DFT results

We ran r2SCAN meta-GGA on orthorhombic Mg4In2Ga in No. 71 and found that its E_f is -0.07 eV per atom.